formula  symmetry  system  method  remark  E$_f$ [eV]
ordered Sn$_{0.2}$Si$_{0.1}$Ge$_{0.7}$  Cm  $\mathrm{Va_{Sn}}^{×}$ center (next to 3 Ge and 1 Si), 30-atom cell, from the pure elements  revTPSS  doubtful: it includes the strain energy of another functional's geometry  2.3
ordered Sc$_{0.5}$Al$_{0.5}$N  P3m1  $\mathrm{N_{i}}^{×}$ center, 36-atom cell, from the pure elements  MACE-MPA-0 (machine-learned potential)  -  1.8
ZrSnS$_4$  Pc  $\mathrm{S_{Sn}}^{×}$ center, 24-atom cell, from the pure elements  r²SCAN  -  2.5
BaSrMgTeO$_6$  F$\bar{4}$3m  $\mathrm{Va_{Mg}}^{×}$ center, 40-atom cell, from the pure elements  GGA-PBEsol  -  8.4
TaTiB$_4$  P6/mmm  $\mathrm{Va_{Ti}}^{×}$ center, 24-atom cell, from the pure elements  SevenNet-l3i5 (machine-learned potential)  -  3.7
ordered Hf$_{0.75}$Zr$_{0.25}$O$_2$  Amm2  $\mathrm{Va_{Hf}}^{×}$ center (site 2 of 2), 24-atom cell, from the pure elements  GGA-PBEsol  doubtful: it includes the strain energy of another functional's geometry  17.3
Si$_2$GeO$_6$  C2  $\mathrm{Ge_{Si}}^{×}$ center, 36-atom cell, from the pure elements  GGA-PBE  -  3.6
ordered W$_{0.75}$Mo$_{0.25}$SeTe  Pm  $\mathrm{W_{Te}}^{×}$ center (site 4 of 4), 24-atom cell, from the pure elements  r²SCAN  doubtful: it includes the strain energy of another functional's geometry  4.1
ordered PtNiGe$_{0.5}$Si$_{1.5}$  Pm  $\mathrm{Va_{Si}}^{×}$ center (next to 4 Ni, 2 Pt and 2 Si), 32-atom cell, from the pure elements  PET-OMat-S (machine-learned potential)  -  1.4
Zr$_2$HfSiO$_8$  Cmmm  $\mathrm{Zr_{Hf}}^{×}$ center, 48-atom cell, from the pure elements  GGA-PBE  doubtful  0.2
Pb$_4$SnS$_5$  Immm  $\mathrm{Va_{S}}^{×}$ center (site 3 of 3), 30-atom cell, from the pure elements  TPSS  doubtful: it includes the strain energy of another functional's geometry  2.1
Nb$_2$SC MAX phase  P6$_3$/mmc  $\mathrm{C_{i}}^{×}$ center, 32-atom cell, from the pure elements  GGA-PBEsol  -  3.6
schiavinatoite (BNbO$_4$)  -  $\mathrm{Va_{B}}^{×}$ center, 36-atom cell, from the pure elements  LDA  doubtful: it includes the strain energy of another functional's geometry  11.5
skutterudite IrSb$_3$  -  $\mathrm{Ir_{Sb}}^{×}$ center, 32-atom cell, Sb-rich  PET-MAD-S 1.6 (machine-learned potential)  -  4.3
BaPbS$_2$O$_8$  Pmc2$_1$  $\mathrm{Va_{O}}^{×}$ center (site 6 of 6), 24-atom cell, from the pure elements  SevenNet-0 (machine-learned potential)  -  2.7
TiMoN2  P-3m1  neutral Ti-on-Mo antisite, 36-atom cell, from the pure elements  GGA-PBEsol  -  -1.7
Pb$_6$SiO$_8$  P6$_3$mc  $\mathrm{Cu_{i}}^{×}$ center, 30-atom cell, from the pure elements  GGA-PBEsol  -  1.6
CoAl2  P-3m1  neutral Co-on-Al antisite, 27-atom cell, Co-rich  GGA-PBE  -  0.0
simple cubic Ge  Pm-3m  neutral Ge interstitial, 32-atom cell, from the pure elements  PET-MAD-S 1.6 (machine-learned potential)  -  1.1
Cd$_2$AsI  R3m  $\mathrm{As_{I}}^{×}$ center, 28-atom cell, from the pure elements  GGA-PBEsol  -  1.4
ordered Cs$_{0.5}$K$_{0.5}$HF$_2$  I422  $\mathrm{K_{Cs}}^{×}$ center, under -1.5% of biaxial strain in the (001) plane, 32-atom cell, from the pure elements  MACE-MPA-0 (machine-learned potential)  -  -0.4
delta-WN  -  $\mathrm{B_{i}}^{×}$ center, 36-atom cell, N-rich  GGA-PBEsol  -  3.1
LiMnAs  P4/nmm  $\mathrm{Li_{As}}^{×}$ center, 24-atom cell, from the pure elements  GGA-PBEsol  -  3.2
MgGePb$_2$N$_4$  I$\bar{4}$  $\mathrm{Va_{Ge}}^{×}$ center, 32-atom cell, from the pure elements  LDA  -  5.3
ordered In$_{0.4}$Ga$_{0.4}$Al$_{0.2}$N  R3m  $\mathrm{Al_{In}}^{×}$ center (site 2 of 2), 40-atom cell, from the pure elements  PET-OMat-S (machine-learned potential)  -  -2.6
ordered Hf$_{0.25}$Zr$_{0.75}$O$_2$  Amm2  $\mathrm{Va_{O}}^{×}$ center (site 3 of 6), 24-atom cell, from the pure elements  r²SCAN  doubtful  6.7
Ga3BP3Sb  P3m1  neutral B vacancy, 32-atom cell, from the pure elements  PET-MAD-S 1.6 (machine-learned potential)  -  -1.5
HfZr3  P-6m2  neutral Hf vacancy, 36-atom cell, Zr-rich  PET-OMat-S (machine-learned potential)  -  2.4
Ge3Si3N8  Imm2  neutral N vacancy (site 3 of 4), 28-atom cell, from the pure elements  revPBE  doubtful: it includes the strain energy of another functional's geometry  2.8
Ga$_4$Al$_3$As$_7$  R3m  $\mathrm{Va_{Ga}}^{×}$ center (site 3 of 4), 56-atom cell, from the pure elements  GGA-PBEsol  doubtful  3.2
LiGaAsI  R3m  neutral As vacancy, 28-atom cell, from the pure elements  SevenNet-l3i5 (machine-learned potential)  -  2.3
In$_3$Al$_3$As$_5$Sb  Cm  $\mathrm{Va_{As}}^{×}$ center (next to 2 Al and 2 In), 36-atom cell, from the pure elements  GGA-PBE  doubtful  2.8